Computed values

HSE06 gives the (100) surface of Pt3Ni [I4/mmm] (5.7 Å film) (remark: doubtful) an E_vac − EF of 5.27 eV.
HSE06 gives the (11-20) surface of Hf3TiBi2P2 [P3m1] (7.5 Å film) an E_vac − EF of 4.13 eV.
r2SCAN+SOC gives the (110) facet of Pt4CuGa [C2/m, No. 12] (10.8 Å film) an E_vac − EF of 4.87 eV.
PBEsol gives the (101) surface of Zr4PtGa [P4/mcc] (8.4 Å film) an E_vac − EF of 3.77 eV.